First-principles data

[revPBE] hexagonal HfAlN2F (P-6m2) (remark: doubtful: it includes the strain energy of another functional's geometry): ΔHf = -1.42 eV per atom
[PBE] trigonal intermetallic IrRh2Al3 (P-3m1): bare c-axis plasma frequency ωp,c = 4.635 eV, direction-averaged ρλ = 16.85 10⁻¹⁶ Ω m², ρλ perpendicular to the c-axis = 16.68 10⁻¹⁶ Ω m², ρ0λ along c = 17.20 10⁻¹⁶ Ω m², energy of mixing ΔE_mix (reference states: IrAl and RhAl, both in space group Pm-3m) = -3.611 meV atom⁻¹, Voigt-Reuss-Hill Poisson ratio ν_VRH = 0.295
[PBE] rhombohedral Zn5S2Se2Te (R3m) (remark: doubtful: it includes the strain energy of another functional's geometry): ΔHf = -0.60 eV per atom
[PBE] tetragonal YScN2 (yttrium scandium nitride) (P4/mmm), (1 1 0) surface plane, 11.8-Å-thick slab (remark: doubtful: the gap is so narrow that the bands may be crossed or inverted): theoretical Eg = 0.10 eV
[PBE] Li2IrReO6 (R3), Mo substituting for Re, 1 in 4 (remark: doubtful: it includes the strain energy of another functional's geometry): substitution energy E_sub = -0.91 eV
[revTPSS] tetragonal intermetallic Fe3Co2Ni (P4/mmm), Au at the Ni position (Au_Ni), sublattice concentration 1/4 (remark: doubtful): total spin magnetic moment of the cell = 49.07 Bohr magnetons
[MACE-MPA-0+D3(BJ) (machine-learned potential)] Rh2O3(II)-type In2O3, (1 0 0) surface plane, 16.0-Å-thick slab: specific surface energy = 1.41 J/m²
[HSE06@PBE] SnGeSeTe (P4mm), (110) surface, 5.9 Å film (remark: doubtful: the step to a band edge, which was taken from another method's bands, may not hold here): CBM depth below vacuum = 3.13 eV
[SCAN] monoclinic Ge2SSe (P21/m) (remark: doubtful: it includes the strain energy of another functional's geometry): ΔHf = -0.23 eV per atom
[r2SCAN] CaZrTa2O8 (C2), neutral Ta vacancy (site 2 of 2), 24-atom cell: theoretical energy gap between occupied and unoccupied states = 0.031 eV
[SevenNet-0+D3(BJ) (machine-learned potential)] monoclinic ZrHf2S2Se4 (Cm): lowest zone-center optical phonon frequency (negative if imaginary) = 54.35 cm⁻¹
[PBE] monoclinic Pb4S2SeTe (P2/m): bulk modulus = 47 GPa
[PBE] W2MoGe2Si4 (Imm2), (010) surface, 19.6 Å film: E_vac − EF = 4.83 eV
[r2SCAN] orthorhombic Nb2MoSi6 (niobium molybdenum silicide) (C222), Ta at the Nb position (Ta_Nb), x_Ta = 25%: DOS near EF (about ±0.4 eV) = 0.281 states/eV per atom
[SevenNet-l3i5 (machine-learned potential)] tetragonal InGa5Al2P8 (indium gallium aluminum phosphide) (I-4): speed of sound (longitudinal, polycrystalline) = 5.787 km s⁻¹, S-wave velocity of the polycrystalline material = 3.235 km s⁻¹, Debye temperature from elastic constants = 385.8 K
[r2SCAN] half-Heusler NiScSb (F-43m), (1 1 0) surface plane, 10.7-Å-thick slab: CBM depth below vacuum = 3.83 eV